Simulation summary

compound & space group & system & method & remark & isotropic ⁹¹Zr hyperfine coupling a [MHz] \\
\hline
monoclinic ZrO₂ & P2₁/c, no. 14 & vacancy-niobium pair (V_O–Nb_Zr), charge -2, spin 1/2, on the O site with 4 Zr at a mean 2.21 Å, about C1 symmetry, nucleus: Zr with 6 O at 2.11 to 2.24 Å, 3.12 Å from the atom with the most spin & DFT-HSE06 & hardly checked against measurements for such a metal; the isotropic part is numerically unsure by about 3 MHz; the isotropic part lacks core polarization & -12.8 \\